CoNiB(010) surface in Ima2, no. 46, 9.8 Å film by PBEsol => net spin moment 0.16 μB/atom
In3GaS4, two-dimensional (2D) nanosheet by PBE (remark: doubtful: it includes the strain energy of another functional's geometry) => E_form -0.53 eV per atom